Simulation summary

cubic CrMo [Fd-3m] / mBEEF / calculated energy gap 0.00 eV
Ca3SbBr3 [Pm-3m], neutral Ca vacancy, 28-atom cell / r2SCAN meta-GGA / net spin magnetisation per cell 2 μ_B / largest on-site spin moment 0.482 μ_B
rhombohedral Pd<sub>3</sub>Se<sub>2</sub> [R32], neutral selenium self-interstitial, 45-atom supercell / r2SCAN meta-GGA / mean density of states in a window of roughly ±0.4 eV centred on E<sub>F</sub> 0.432 states/eV per atom
orthorhombic Pd<sub>4</sub>PtMg (010) [Cmmm], slab thickness = 17.4 Å / MACE-MPA-0 (machine-learned potential) / E<sub>surf</sub> 1.60 J/m^2
PbAl2TiO6 [C2/c], (001) surface, 5.5 Å film / vdW-DF-C09 (remark: doubtful: it includes the strain energy of another functional's geometry) / E<sub>surf</sub> 1.08 J/m^2
tetragonal Al<sub>5</sub>FeSc [P4/mmm], nickel-on-iron substitution, 1/4 substitution / r2SCAN meta-GGA / substitution energy E<sub>sub</sub> -1.24 eV
monoclinic Sr<sub>5</sub>N<sub>2</sub>Se<sub>2</sub> (100) [C2/m], slab thickness = 11.5 Å / r2SCAN meta-GGA / electron affinity (EA) 2.17 eV
tetragonal Y<sub>2</sub>SiSe (001) [I4<sub>1</sub>/amd], slab thickness = 8.6 Å / r2SCAN meta-GGA / mean nearest-neighbour distance 2.864 Å / film thickness (nucleus to nucleus) 6.016 Å / shortest nearest-neighbor distance 2.791 Å